{"formula": "rutile MgF2", "sg": "P42/mnm, tetragonal", "case": "Fe_i", "xc": "r2SCAN meta-GGA", "remark": "the guest may have taken a host atom's site", "distance from the Fe atom to its nearest neighbour, F (charge -1) [Å]": 2.15}
{"formula": "surface-hydroxylated α-Al2O3(0001) with bridge-bonded OH at an areal density of 15.3 nm⁻²", "case": "band of the symmetric Hf-O stretch of O bonded to two Al and Hf (mixed with the skeletal bend at Al bonded to six O; symmetric Al-O stretch of O bonded to two Al and Hf; one mode per cell) at the reacting site after the step O-H* + (O)2HfCl2* → (O)3HfCl* + HCl (earlier: HfCl4 binds at O-H and loses Cl as HCl, then the grafted group loses Cl as HCl to another O-H), cell area 1.4 nm²", "xc": "DFT (PBEsol)", "remark": "not checked against measurements; the product may have lower forms; rough, from few k-points", "infrared intensity (per cell, summed over both in-plane directions) [km/mol]": 26}
{"formula": "O-vacancy defect near the SiO2/Si0.25Ge0.75(001) interface, Si0.25Ge0.75 strain-free", "case": "1.5 Å from interface 1 in a-SiO2, coordinated by 2 Si", "xc": "HSE06 hybrid DFT", "remark": "one site in one model; one charge is only metastable; this method missed its lab check", "transition level above valence band of Si0.25Ge0.75 (+1/0) [eV]": -1.93, "transition level below conduction band of Si0.25Ge0.75 (+1/0) [eV]": 2.77, "transition level above valence band of amorphous SiO2 (+1/0) [eV]": 2.42, "transition level below conduction band of amorphous SiO2 (+1/0) [eV]": 5.05}
{"formula": "amorphous In-Zn-O with In:Zn = 1:2", "case": "O atom (bonded to 1 In and 3 Zn at 1.91 to 2.08 Å), pristine structure from quench run 7", "xc": "r2SCAN with semicore states", "remark": "such values missed their lab check; a learned potential made the glass", "quadrupole coupling C_Q of ¹⁷O [MHz]": -1.07}
{"formula": "wurtzite GaN with Lu on 33.3% of the cation sites", "case": "(0001) film at -1% biaxial strain, one quasi-random Ga32Lu16N48 cell, lowest unconstrained path found for polarization reversal in 48 formula units", "xc": "r2SCAN+rVV10", "volume per cation site (at the transition state) [Å³]": 25.77, "c/a ratio (at the transition state)": 1.620, "theoretical band gap (at the transition state) [eV]": 2.20}
{"formula": "amorphous In-Ga-Zn oxide (In:Ga:Zn = 5:1:3)", "case": "O atom (bonded to 3 In and 1 Zn; 3.34 Å from the defect) at an O vacancy holding one H (charge -1; as H on metal; the missing O was bonded to 3 In and 1 Zn; nearest metals In at 2.0 Å, In at 2.0 Å, Zn at 2.3 Å, In at 2.5 Å and In at 3.7 Å)", "xc": "r2SCAN meta-GGA", "remark": "not checked against measurements; a learned potential made the glass; it may ionize in a larger cell; metals trap two of the electrons, and in HSE06 such forms are almost never as stable as charge +1; without the cell's charged background, about 0.2 eV higher per unit of positive charge; with the core hole its sign may differ", "initial-state O 1s binding-energy shift (relative to its element's mean in the defect-free film) [eV]": 0.02, "initial-state O 1s binding-energy shift (relative to the same atom without the defect) [eV]": -0.17}
{"formula": "B-for-Si substitution at the (111) twin boundary of MnP-structure NiSi", "case": "0.88 solute atoms/nm²", "xc": "r2SCAN meta-GGA", "remark": "not checked against measurements", "segregation energy from the same sort of site in bulk NiSi (negative if bound) (most stable site) [eV]": -0.51}
{"formula": "layer of (001)-oriented m-HfO2 with an amorphous SiO2 underlayer", "case": "Si atom (bonded to 3 O at 1.54 to 1.55 Å; 2.6 Å from the defect's centre; 3.4 Å into the amorphous SiO2 from the interface) at an O vacancy (charge +2; 3.4 Å into the amorphous SiO2 from the interface) in a stack", "xc": "HSE06 hybrid DFT", "remark": "one small model of the interface; atoms move off their sites", "intrinsic-atomic-orbital (IAO) charge of Si (ground state) [e]": 1.93}
{"formula": "gas-phase dissociative ionization e⁻ + Sn(allyl)2 → Sn(allyl)⁺ + allyl + 2 e⁻", "xc": "CCSD(T)//ωB97X-D3(BJ)", "remark": "not checked against measurements", "thermochemical threshold energy at 0 K [eV]": 8.28}
{"formula": "diamond (C)", "case": "(Sn_C + O_C) complex, charge +1, Cs symmetry, atom: the defect's O, with 2 C and 1 Sn as neighbours", "xc": "HSE06 at r2SCAN's lattice", "single-atom (Einstein) wavenumber (stiffest axis, with all other atoms held) [cm-1]": 913}
{"formula": "amorphous In-Zn-O with In:Zn = 1:5", "case": "O atom (bonded to 1 In and 3 Zn; 3.78 Å from the defect) at an O vacancy holding one H (charge +1; as H on metal; the missing O was bonded to 2 In and 2 Zn; nearest metals Zn at 2.0 Å, Zn at 2.0 Å, In at 2.2 Å, In at 2.9 Å and Zn at 3.2 Å)", "xc": "r2SCAN meta-GGA", "remark": "such values missed their lab check; a learned potential made the glass", "quadrupole coupling C_Q of ¹⁷O [MHz]": 2.69, "field-gradient asymmetry η": 0.06}
{"formula": "WS2", "case": "S primary knock-on atom (PKA), 2H phase, one run with a 24.8 eV PKA bonded to 3 W atoms, 150-atom cell at 0 K, r2SCAN+rVV10 lattice constants, PKA launched ~3° off [10-10] and 65° from the vector to a bonded neighbour, aimed 1.4 Å wide of the W atom 3.7 Å in front", "xc": "r2SCAN molecular dynamics", "remark": "may be off, as a trajectory didn't conserve energy well", "time of the highest potential energy [fs]": 80.9, "distance of the struck atom from its site (at the highest potential energy) [Å]": 5.13, "closest S-S approach in the cell [Å]": 1.73, "closest S-W approach in the cell [Å]": 1.97, "closest W-W approach in the cell [Å]": 2.71}